First-principles data

crystal & symmetry & method & result \\
\hline
Ni$_{2}$ZrSnO$_{6}$ & R3 & r2SCAN+U & elastic constant (C15) -1.6 GPa \\
Sc$_{2}$Te$_{3}$ & P2$_{1}$/m & r2SCAN+rVV10 & elastic constant (C11) 64.2 GPa; elastic constant (C12) 20.6 GPa; elastic constant (C13) 24.0 GPa; elastic constant (C22) 79.8 GPa; elastic constant (C23) 22.1 GPa; elastic constant (C33) 70.5 GPa \\
Cr(SeO3)2 & P21/c & r2SCAN+U & elastic constant (C11) 138 GPa; elastic constant (C12) 28.2 GPa; elastic constant (C13) 18.6 GPa; elastic constant (C22) 33.4 GPa; elastic constant (C23) 27.0 GPa; elastic constant (C33) 53.7 GPa \\
In$_{6}$Se$_{7}$ & P2$_{1}$/m & r2SCAN+rVV10 & elastic constant (C46) 0.7 GPa \\
CaZn$_{3}$V$_{4}$O$_{12}$ & P-1 & r2SCAN+U & elastic constant (C24) 4.7 GPa; elastic constant (C25) -11.4 GPa; elastic constant (C26) 22.2 GPa; elastic constant (C34) 0.2 GPa; elastic constant (C35) 6.7 GPa; elastic constant (C36) -19.7 GPa \\
ScZrCoZn & P4mm & r2SCAN & elastic constant (C11) 166 GPa; elastic constant (C12) 71.2 GPa; elastic constant (C13) 74.6 GPa; elastic constant (C33) 154 GPa; elastic constant (C44) 66.6 GPa; elastic constant (C66) 67.2 GPa \\
CaRuRhGe2 & I-4m2 & r2SCAN & elastic constant (C11) 205 GPa; elastic constant (C12) 82.1 GPa; elastic constant (C13) 74.3 GPa; elastic constant (C33) 159 GPa; elastic constant (C44) 52.3 GPa; elastic constant (C66) 90.0 GPa \\
Mn$_{3}$PdS$_{6}$ & R-3 & r2SCAN & elastic constant (C11) 111 GPa; elastic constant (C12) 31.5 GPa; elastic constant (C13) 36.7 GPa; elastic constant (C33) 89.8 GPa; elastic constant (C44) 16.4 GPa; elastic constant (C14) -1.8 GPa \\
Ge$_{2}$SiS$_{4}$ & P2$_{1}$/c & r2SCAN+rVV10 & elastic constant (C44) 12.7 GPa; elastic constant (C55) 12.9 GPa; elastic constant (C66) 13.8 GPa; elastic constant (C15) -1.3 GPa; elastic constant (C25) 2.2 GPa; elastic constant (C35) -11.7 GPa \\
USi$_{3}$ & Pm-3m & r2SCAN & elastic constant (C11) 229 GPa; elastic constant (C12) 68.7 GPa; elastic constant (C44) 110 GPa \\
Ti$_{8}$Bi$_{2}$Te & C2/m & r2SCAN & elastic constant (C46) 11.8 GPa \\
Sc$_{2}$Mn$_{3}$Al & C2 & r2SCAN & elastic constant (C11) 150 GPa; elastic constant (C12) 34.3 GPa; elastic constant (C13) 35.6 GPa; elastic constant (C22) 133 GPa; elastic constant (C23) 27.5 GPa; elastic constant (C33) 164 GPa \\
Ba$_{2}$NdBiO$_{6}$ & C2/m & r2SCAN & elastic constant (C44) 43.8 GPa; elastic constant (C55) 67.9 GPa; elastic constant (C66) 35.3 GPa; elastic constant (C15) 8.0 GPa; elastic constant (C25) -15.3 GPa; elastic constant (C35) -11.1 GPa \\
Hg$_{4}$CdAs$_{2}$I$_{4}$ & P2$_{1}$ & r2SCAN+rVV10 & elastic constant (C44) 7.6 GPa; elastic constant (C55) 4.6 GPa; elastic constant (C66) 7.3 GPa; elastic constant (C15) 2.4 GPa; elastic constant (C25) 2.0 GPa; elastic constant (C35) -0.9 GPa \\
LaCoNiSi$_{2}$ & I-4m2 & r2SCAN & elastic constant (C11) 242 GPa; elastic constant (C12) 59.5 GPa; elastic constant (C13) 82.7 GPa; elastic constant (C33) 166 GPa; elastic constant (C44) 98.4 GPa; elastic constant (C66) 81.5 GPa \\
CuAgIn$_{4}$ & I4/mcm & r2SCAN & elastic constant (C11) 100 GPa; elastic constant (C12) 46.2 GPa; elastic constant (C13) 50.6 GPa; elastic constant (C33) 109 GPa; elastic constant (C44) 19.8 GPa; elastic constant (C66) 22.7 GPa \\
Zr$_{2}$CuP & P2$_{1}$/m & r2SCAN & elastic constant (C44) 126 GPa; elastic constant (C55) 85.8 GPa; elastic constant (C66) 96.6 GPa; elastic constant (C15) -7.4 GPa; elastic constant (C25) 8.6 GPa; elastic constant (C35) -13.7 GPa \\
Mg3CuAl3Si2 & P-62m & r2SCAN & elastic constant (C11) 162 GPa; elastic constant (C12) 51.0 GPa; elastic constant (C13) 41.3 GPa; elastic constant (C33) 156 GPa; elastic constant (C44) 46.9 GPa \\
Hg$_{2}$CdO$_{2}$(SO$_{4}$) & P-1 & r2SCAN & elastic constant (C11) 180 GPa; elastic constant (C12) 70.0 GPa; elastic constant (C13) 41.9 GPa; elastic constant (C22) 97.7 GPa; elastic constant (C23) 36.3 GPa; elastic constant (C33) 69.8 GPa \\
SrLaCuSbO$_{6}$ & Pc & r2SCAN & elastic constant (C46) 0.4 GPa \\
YGaAl & C2/m & r2SCAN & elastic constant (C11) 168 GPa; elastic constant (C12) 44.6 GPa; elastic constant (C13) 23.6 GPa; elastic constant (C22) 160 GPa; elastic constant (C23) 62.9 GPa; elastic constant (C33) 147 GPa \\
AgBO$_{2}$ & Cc & r2SCAN & elastic constant (C44) 14.1 GPa; elastic constant (C55) 14.0 GPa; elastic constant (C66) 7.7 GPa; elastic constant (C15) 3.6 GPa; elastic constant (C25) -6.9 GPa; elastic constant (C35) -12.2 GPa \\
CaLa$_{2}$Mg$_{9}$ & R-3m & r2SCAN & elastic constant (C11) 56.1 GPa; elastic constant (C12) 24.9 GPa; elastic constant (C13) 20.9 GPa; elastic constant (C33) 69.5 GPa; elastic constant (C44) 20.5 GPa; elastic constant (C14) 0.7 GPa \\
Sr$_{3}$Al$_{2}$Si$_{4}$ & C2/m & r2SCAN & elastic constant (C11) 103 GPa; elastic constant (C12) 32.8 GPa; elastic constant (C13) 25.3 GPa; elastic constant (C22) 125 GPa; elastic constant (C23) 38.3 GPa; elastic constant (C33) 122 GPa \\
Ti$_{4}$SnO$_{10}$ & P-1 & r2SCAN & elastic constant (C24) -48.9 GPa; elastic constant (C25) -1.7 GPa; elastic constant (C26) -17.5 GPa; elastic constant (C34) -42.3 GPa; elastic constant (C35) -14.5 GPa; elastic constant (C36) -10.9 GPa \\
ScNiPdPt & Pmmm & r2SCAN & elastic constant (C11) 255 GPa; elastic constant (C12) 140 GPa; elastic constant (C13) 148 GPa; elastic constant (C22) 248 GPa; elastic constant (C23) 129 GPa; elastic constant (C33) 258 GPa \\
K3PuO4(OH)2·2H2O & P21/c & r2SCAN & elastic constant (C44) 14.3 GPa; elastic constant (C55) 18.2 GPa; elastic constant (C66) 13.9 GPa; elastic constant (C15) -1.2 GPa; elastic constant (C25) 2.7 GPa; elastic constant (C35) -1.7 GPa \\
ZrAgInSn & Pmmm & r2SCAN & elastic constant (C44) 56.8 GPa; elastic constant (C55) 29.6 GPa; elastic constant (C66) 40.2 GPa \\
AgTa$_{2}$F$_{12}$ & P-1 & r2SCAN+rVV10 & elastic constant (C11) 31.8 GPa; elastic constant (C12) 9.2 GPa; elastic constant (C13) 14.9 GPa; elastic constant (C22) 46.2 GPa; elastic constant (C23) 16.2 GPa; elastic constant (C33) 36.6 GPa \\
Fe5Rh6Zn & Immm & r2SCAN & elastic constant (C44) 123 GPa; elastic constant (C55) 75.6 GPa; elastic constant (C66) 112 GPa \\
SmNiSi2 & Cmcm & r2SCAN & elastic constant (C11) 196 GPa; elastic constant (C12) 92.1 GPa; elastic constant (C13) 66.9 GPa; elastic constant (C22) 206 GPa; elastic constant (C23) 98.9 GPa; elastic constant (C33) 230 GPa \\
BaPdBi & P6$_{3}$/mmc & r2SCAN+rVV10 & elastic constant (C11) 93.1 GPa; elastic constant (C12) 69.2 GPa; elastic constant (C13) 26.5 GPa; elastic constant (C33) 61.8 GPa; elastic constant (C44) 20.7 GPa \\